First-principles data

Task: estimate the r2SCAN on HSE06 geometries result for a Mg_Si-Mg_Si pair in α-quartz SiO2 (space group P3221, #154) (charge -1, spin 1/2, about C1 symmetry, nucleus: O with 1 Si at 1.56 Å and 1 Mg at 1.88 Å, 2.49 Å from the atom with the most spin).
Answer: e²qQ/h for ¹⁷O -1.93 MHz and ∫(ρ↑ − ρ↓) dV over the atom's Voronoi cell 0.050 electrons

Q: What does HSE06-D3(BJ)//r2SCAN+rVV10 give for the reaction AsH3(g) + CH3* → AsH2* + CH4(g) (exchange with a surface group; the molecule's H atom bonds to the surface group's C atom, and the rest of the molecule stays on the surface) at a surface Ga atom on otherwise bare GaAs(110) (a neighbouring As bears H, 1.35 nm² cell) (remark: not checked against measurements)?
A: The reaction energy after desorption of the gaseous product, relative to the separated reactants is -1.02 eV and the reaction energy from separated reactants to adsorbed products, before desorption is -1.29 eV.

Task: estimate the ωB97M-V/C-PCM//B3LYP-D4 result for the Si–O cleavage reaction Si(CH3)(OH)2–OSiH3 + HF + H3PO4 in water (cluster model of low-k OSG) (3 further explicit waters, etchant at 1 mol/L, its parts already together, associative path) (remark: this method missed its lab check).
Answer: reactant-complex free energy at 25 °C, referenced to the free reactants 25.7 kJ mol⁻¹

Task: estimate the HSE result for a Hf_Al-C_Al pair in α-Al2O3 (space group R-3c, #167) (charge +1, spin 1/2, about C3 symmetry) (remark: this charge is never the stable one).
Answer: total aluminum spin population 0.04 electrons, total carbon spin population 0.68 electrons, total hafnium spin population 0.00 electrons and total oxygen spin population 0.28 electrons

Q: What does r²SCAN give for a Ge_Zr-Ga_Zr pair in baddeleyite (ZrO2) (charge -3) (remark: such values missed their lab check)?
A: The initial-state O 1s core-level shift (CLS, binding-energy scale) from pristine bulk for one atom in the shell 3.1 Å from the defect center, higher in value of the shell's 2 site classes is -0.52 eV, the initial-state ΔBE(O 1s) vs. defect-free crystal (single atom at r = 3.3 Å from defect center) is -0.94 eV, the initial-state ΔBE(O 1s) vs. defect-free crystal (single atom at r = 3.4 Å from defect center) is -1.14 eV, the initial-state ΔBE(O 1s) vs. defect-free crystal (single atom at r = 3.8 Å from defect center) is -0.47 eV, the initial-state O 1s core-level binding-energy shift relative to the perfect crystal (single atom 3.9 Å from the defect center, lower value of the 2 inequivalent sites at that distance) is -0.63 eV and the initial-state O 1s core-level shift (CLS, binding-energy scale) from pristine bulk for one atom in the shell 3.9 Å from the defect center, higher in value of the shell's 2 site classes is -0.43 eV.

Task: estimate the HSE result for S on Si's site next to interstitial Ni in diamond cubic Si (space group Fd-3m) (in its lowest form at each charge).
Answer: min eig(P_ij), elastic dipole tensor, q = +1, E_F − E_VBM = 0 (positive for expansion) 0.1 eV, intermediate principal value of the force dipole tensor (elastic dipole, positive for dilation of the crystal) in the +1 charge state, E_F at the valence band top 1.9 eV and largest principal value of the elastic dipole tensor in charge state +1 with the Fermi level at the VBM (positive for lattice expansion) 10.4 eV

Q: What does rev-vdW-DF2 give for HCOOH(ads) → HCO(ads) + OH(ads) on Ru(10-15) at an acac precoverage of 1.8 nm⁻² (1.69 nm² cell, acac: acetylacetonate) (remark: this method missed its lab check on clean surfaces' barriers)?
A: The energy barrier for the surface reaction from the adsorbed initial state is 0.44 eV and the activation energy of the reverse reaction from the separately adsorbed products is 1.35 eV.

Task: estimate the binary-encounter-Bethe (BEB) theory on G0W0 levels//ωB97X-D3(BJ) result for gaseous ZnCl2(C2H4) (name: dichloro(ethylene)zinc) (remark: this method missed its lab check).
Answer: maximum total electron-impact ionization cross section 14.7 Å²

Q: What does ωB97M-V/C-PCM//B3LYP-D4 give for NH3-promoted Si–N hydrolysis of the silicon nitride model cluster Si(NH2)F2-N(SiH3)2 in water (3 further explicit waters, etchant at 1 mol/L, associative path) (remark: this method missed its lab check; ωB97M-V's Si-N barriers are far below those from measured etch rates)?
A: The Gibbs free energy of activation ΔG‡ at 25 °C for the greatest climb from the reactants or any previously reached minimum is 40.8 kJ mol⁻¹ and the per-bond log10 TST rate (rate in s⁻¹) for 1 M etchant at T = 25 °C is 5.6.

Task: estimate the optB88-vdW on rev-vdW-DF2 geometries result for an ordered monolayer of the carboxylic acid C5H10O2 (R-COOH → RCOO* + ½ H2, R = butyl) on bare Cu(110) (4.46 molecules per nm², 2 per cell) (remark: this kind of calculation missed its lab check; such changes were mostly too negative; noisy by about 0.05 eV; a thicker slab binds a little more weakly).
Answer: ΔΦ -0.31 eV

Task: estimate the HSE06 on r2SCAN+rVV10 geometries result for polar Pca2₁ HfO2 containing Sc on 6.25% of cation sites together with compensating O-site vacancies on 1.56% of O sites ((001) film at -1% biaxial strain, one quasi-random Hf30Sc2O63 cell, uniform polarization reversal with oxygen crossing the cation planes, through Pbcm).
Answer: theoretical band gap (at the transition state) 4.74 eV

Q: What does LAK ΔSCF on r2SCAN geometries give for an In atom (neighbours O at 2.11, 2.14, 2.16, 2.21, 2.28 and 2.44 Å; nearest metal Ga at 3.15 Å; 3.12 Å from the defect) at interstitial H (charge +1; as a hydroxyl; nearest metals Zn at 2.2 Å, In at 2.4 Å, In at 2.6 Å, Ga at 2.6 Å and In at 2.9 Å) in amorphous InGaZnO_x (In/Ga/Zn molar ratio 3/1/1) (remark: not checked against measurements; a learned potential made the glass; without the cell's charged background, about 0.2 eV higher per unit of positive charge)?
A: The ΔBE(In 3d) relative to the In mean in the defect-free film is 0.30 eV.